DFT results

Crystal & Space group & Method & Result \\
\hline
Li2MnNpO6 & R3, no. 146 & r2SCAN shifted to the HSE06 gap & refractive index at 589 nm (E ⊥ c) 2.55; real part of the refractive index for E ∥ c at 589 nm 2.60 \\
Fr2NpS3 & C2/c, no. 15 & r2SCAN+rVV10 shifted to the HSE06 gap & refractive index n at 589 nm for polarisation normal to (100) 2.05; refractive index along the b axis at 589 nm 2.18; real part of the refractive index for E ∥ c at 589 nm 2.81 \\
Cs2AcPu2O7 & P1, no. 1 & r2SCAN shifted to the HSE06 gap & refractive index at 589 nm in a direction 5° from the b axis 1.98; refractive index at 589 nm for light polarized at 5° to a 2.07; refractive index along c* at a wavelength of 589 nm 2.24 \\
Pb2SiSe4 & P2_1/c, no. 14 & r2SCAN+rVV10 shifted to the HSE06 gap & principal index of refraction at λ = 589 nm with vibration direction 8° from c 3.24; refractive index along the b axis at 589 nm 3.29; n (λ = 589 nm, E nearly ⊥ bc) 3.36 \\
LaNpN2Te & Cmcm, no. 63 & r2SCAN shifted to the HSE06 gap & RI at 589 nm (along a) 3.46; refractive index along the b axis at 589 nm 3.51; real part of the refractive index for E ∥ c at 589 nm 3.11 \\
KAc(NH2)4 & C2/c, no. 15 & r2SCAN shifted to the HSE06 gap & refractive index at 589 nm for light polarized at 48° to a 1.64; principal index of refraction at λ = 589 nm with vibration direction 15° from c 1.67; refractive index along the b axis at 589 nm 1.69 \\
double perovskite La2ZnRhO6 & - & r2SCAN shifted to the HSE06 gap & refractive index along the b axis at 589 nm 0.64; principal index of refraction at λ = 589 nm with vibration direction 61° from c 1.38; refractive index at 589 nm for light polarized at 26° to a 1.71 \\
DyCuW2O8 & P-1, no. 2 & r2SCAN shifted to the HSE06 gap & principal index of refraction at λ = 589 nm with vibration direction 8° from c 2.14; n (λ = 589 nm, E nearly ⊥ bc) 2.42; refractive index at 589 nm in a direction 28° from the b axis 2.57 \\
Cu2C4N2H3SCl & P-1, no. 2 & r2SCAN+rVV10 shifted to the HSE06 gap & refractive index at 589 nm for light polarized at 25° to a 2.11; refractive index at 589 nm in a direction 26° from the b axis 2.54; principal index of refraction at λ = 589 nm with vibration direction 26° from c 2.89 \\
Mn3Fe2Ti(PO4)6 & P1, no. 1 & r2SCAN+U shifted to the HSE06 gap & refractive index at 589 nm in a direction 5° from the b axis 2.00; refractive index at 589 nm for light polarized at 6° to a 2.05; index of refraction at 589 nm almost perpendicular to the ab-plane 2.23 \\
KBeScTe3 & Cmcm, no. 63 & r2SCAN+rVV10 shifted to the HSE06 gap & RI at 589 nm (along a) 3.26; refractive index along the b axis at 589 nm 2.75; real part of the refractive index for E ∥ c at 589 nm 3.22 \\
K2BeSnSe4 & I-4 & r2SCAN+rVV10 shifted to the HSE06 gap & refractive index at 589 nm (E ⊥ c) 2.60; real part of the refractive index for E ∥ c at 589 nm 2.42 \\